K6TlF12 [R-3] by r²SCAN shifted to the HSE06 gap → static refractive index n(0) 1.43, high-frequency dielectric constant 2.05, refractive index at 589 nm 1.46, long-wavelength birefringence 0.020, refractive-index anisotropy at 589 nm 0.021, Abbe's number 26
TiCoPtAl [F-43m] by r²SCAN → Ti-site μ_spin magnitude (incl. SOC) 0.15 μ_B, Co-site μ_spin magnitude (incl. SOC) 1.69 μ_B, Pt-site μ_spin magnitude (incl. SOC) 0.19 μ_B, net spin moment with SOC 1.99 μB per formula unit
Mg5Sn2Si2 [Cmce] by r²SCAN → occupation n_5s per Sn atom 1.8, occupied Sn 5s band center relative to the Fermi level -7.32 eV, occupation n_5p per Sn atom 3.4, occupied Sn 5p band center relative to the Fermi level -2.69 eV, occupation n_3p per Si atom 4.0, occupied Si 3p band center relative to the Fermi level -3.26 eV
LiZr5P6 [C2/m] by r²SCAN → R(450 nm) 39 %, R(550 nm) 38 %, R(633 nm) 38 %, R(650 nm) 37 %